Computed values

rev-vdW-DF2 predicts that the band of the Si-H stretch of SiH3 bonded to Si (3 modes per cell) at the reacting site after the step SiH4(g) → SiH3* + H* (at two bonded surface atoms (bare Si and bare Si)) on otherwise hydrogen-terminated Si(110) surface (1.3 nm² cell) (remark: not checked against measurements; the product may have lower forms) has an infrared band strength per cell for out-of-plane polarisation of 28 km/mol.